Computed values

crystal; space group; theory; wavelength at the reflectance minimum [nm]; R_min at the reflectivity dip [%]
tetragonal Pt15Mg4Y; P4/mmm; r2SCAN; 630; 58
Y2PdTe; R3m; r²SCAN+rVV10; 540; 22
monoclinic CoPaLi2H8; P2/m; r2SCAN; 620; 11
trigonal Zn4Pt2Mg3; P-3m1; r2SCAN; 510; 38
cubic SnIrNiHf; F-43m; r2SCAN; 740; 36
Y5ScZn6; Cmmm; r2SCAN; 400; 46
Mg3RuRh2Sn3; P-62m; r2SCAN; 440; 35
Ni2PdSi4; R-3m; r2SCAN; 500; 44
Mg5Bi2; C2/c; r²SCAN+rVV10; 550; 63
monoclinic AuLa5S4; C2/m; r²SCAN+rVV10; 480; 14
orthorhombic AuPd3La2; Fmmm; r2SCAN; 730; 45
tetragonal PtPdNiTi; I-4m2; r2SCAN; 400; 63